DFT results

- CoFCl, neutral vacant Co site in a sheet, supercell size: 36 atoms: DFT (PBEsol) IP 6.2 eV